DFT results

Formula	Symmetry	System	experiment	Theory	Work function [eV]
tistarite (titanium(III) oxide)	-	(01-12) surface plane	Ti2O3 (R-3c): work function = 3.9 eV (single crystal, (10-12) face, UHV cleaved)	r²SCAN	2.93
ordered Ta0.875Nb0.125	I4/mmm	(112) surface plane	-	r²SCAN	4.07